HSE06-D3(BJ)//r2SCAN+rVV10 with a CCSD(T) cluster correction predicts that the etch step (*Si)3Si• + SF4(g) → (*Si)3SiF + SF3(g) (the dangling bond taking F from SF4) on Si(111) with one F on each top Si atom (surface unit cell of 1.15 nm²) (remark: not checked against measurements) has an E_ads of the reactant prior to reaction (more negative = stronger binding) of -0.28 eV, a net reaction energy including product desorption, relative to the separated reactants of -1.59 eV, a reaction energy to the adsorbed products, referenced to the separated reactants, excluding desorption of -1.74 eV and a ΔE_des of the gaseous product of 0.15 eV.
RPBE//r2SCAN+rVV10 gives the reaction O-H* + SiMe3(OMe) → O-SiMe3* + MeOH (first ligand exchange) on amorphous SiO2 with 4.1 OH per nm² (1.45 nm² cell) (remark: not checked against measurements; one patch of a glass that a learned potential made) an adsorption energy before reaction, E(adsorbed) − E(separated) of 0.09 eV, an overall reaction energy, from separated reactants to separated products of -0.05 eV, a reaction energy to the adsorbed product state, referenced to the separated reactants, before desorption of 0.06 eV and an energy of desorption of the gaseous product of -0.11 eV.
r2SCAN+rVV10 gives the reaction Ge2H6(g) + H* → GeH3* + GeH4(g) (exchange with a surface group; the molecule's Ge atom gives one of its own H atoms to the leaving group, and takes the surface's) at a surface Ge atom next to Si on H-covered Si(001)-2×1 (2.36 nm² cell) (remark: not checked against measurements) an adsorption energy before reaction, E(adsorbed) − E(separated) of -0.35 eV, an overall reaction energy, from separated reactants to separated products of -0.27 eV, a reaction energy to the adsorbed product state, referenced to the separated reactants, before desorption of -0.47 eV and an energy of desorption of the gaseous product of 0.20 eV.